Simulation summary

| formula | symmetry | system | functional | mean distance to the nearest neighbour [Å] | shortest distance from Nb to its first shell of neighbours [Å] | longest distance from Nb to its first shell of neighbours [Å] |
|---|---|---|---|---|---|---|
| Pb2AlNbO6 | P4/mmm | +2% biaxial strain in the (100) plane, other dimensions held | PBE | 2.133 | 1.992 | 2.032 |